{"formula": "PtTi2Te4", "sg": "P2_1/m, No. 11", "xc": "r²SCAN+rVV10", "atomic volume [Å3/atom]": 25.0}
{"formula": "Ge3As6S", "sg": "C2/m, No. 12", "xc": "r²SCAN+rVV10", "atomic volume [Å3/atom]": 23.8}